First-principles data

With PBEsol, we obtain for ScTaO4 (space group Pc) a m_e* of 1.22 m_e. Calculations on SnTiSi2O8 (space group P3m1, No. 156) with WC yield a m_e* of 1.01 m_e. With PBEsol, we obtain for CrKSbAsS7 (space group P1, No. 1) a m_e* of 0.64 m_e. Calculations on HfTiN2Br2 (space group P21/m) with PBE+D3(BJ) (remark: doubtful) yield a m_e* of 0.47 m_e. With r2SCAN+rVV10, we obtain for rucklidgeite (Bi2PbTe4) (space group R-3m, No. 166) a m_e* of 0.14 m_e. Calculations on Ba3SrMg2P3Cl3 (space group Cm) with r2SCAN yield a m_e* of 0.31 m_e. With LDA, we obtain for an isolated sheet of orthorhombic germanium(II) sulfide (3 layers) (remark: doubtful) a m_e* of 0.49 m_e. Calculations on GeHfSiO6 (space group P2, No. 3) with PBE yield a m_e* of 0.69 m_e. Calculations on an isolated sheet of 1T-stannic selenide (space group P-3m1, No. 164) (2 layers) with PBE+D3(BJ) yield a m_e* of 0.31 m_e. With LDA, we obtain for Sn2AsBr (space group Pmn21, No. 31) (remark: doubtful: the gap is so narrow that the bands may be inverted) a m_e* of 0.20 m_e. Calculations on ordered ZrS0.5Se1.5 (space group Cm, No. 8) with LDA (remark: doubtful) yield a m_e* of 0.48 m_e. Calculations on Na3S2O (space group P3, No. 143) with PBE yield a m_e* of 0.32 m_e. Calculations on PbSi2Ge2C5 (space group R3m, No. 160) with r2SCAN+rVV10 yield a m_e* of 0.33 m_e. With PBE, we obtain for BeZn4Se5 (space group I-4m2) a m_e* of 0.12 m_e. With PBE+D3(BJ), we obtain for an isolated sheet of Zr2HfSe6 (space group R-3, No. 148) (4 layers) (remark: doubtful: the gap is so narrow that the bands may be inverted) a m_e* of 0.34 m_e. Calculations on an isolated sheet of beta-indium(II) selenide (2 layers) with LDA yield a m_e* of 0.14 m_e. Calculations on an isolated sheet of BiSbSe2Te (space group C2/m, No. 12) (1 layer) with PBE+D3(BJ) yield a m_e* of 0.10 m_e. Calculations on ZrSnS4 (space group P2/m) with r2SCAN+D3(BJ) (remark: doubtful: the gap is so narrow that the bands may be inverted) yield a m_e* of 0.42 m_e. With PBE, we obtain for GaAl3In2N6 (space group Cm, No. 8) a m_e* of 0.18 m_e. With PBEsol, we obtain for HgMgSi2S6 (space group R3, No. 146) a m_e* of 0.43 m_e. Calculations on PtNi3Ti4Si4 (space group P-43m, No. 215) with PBEsol yield a m_e* of 0.88 m_e. With PBEsol+D3(BJ), we obtain for Al3In3As5P (space group Cm, No. 8) a m_e* of 0.06 m_e. With PBEsol+D3, we obtain for strontium hydride chloride (SrHCl) (space group P4/nmm, No. 129) a m_e* of 0.52 m_e. With PBEsol+D4, we obtain for an isolated sheet of ordered In0.5Ga0.5Te (space group P63mc, No. 186) (3 layers) a m_e* of 0.27 m_e. Calculations on ordered Sc0.5In0.5N (space group C2/m, No. 12) with PBEsol yield a m_e* of 0.59 m_e. With LDA, we obtain for Ta2YLaO8 (space group C2, No. 5) a m_e* of 1.30 m_e. With PBE, we obtain for ZrGeSi4N8 (space group P1) a m_e* of 0.54 m_e. With PBEsol+D3(BJ), we obtain for GaAl5P2As4 (space group Cm) (remark: doubtful) a m_e* of 0.32 m_e. Calculations on Mg2Ca2LiB3N6 (space group Fmmm, No. 69) with r2SCAN yield a m_e* of 0.40 m_e. With PBE+D3, we obtain for ordered GaTe0.25Se0.75 (space group Cm, No. 8) a m_e* of 0.12 m_e. Calculations on an isolated sheet of Sb2Ge3O9 (space group P63/m, No. 176) (2 layers) with r2SCAN+D3(BJ) yield a m_e* of 1.87 m_e. With r2SCAN+D3(BJ), we obtain for a sheet of In4Se3S (space group Cm) (1 layer) a m_e* of 0.22 m_e.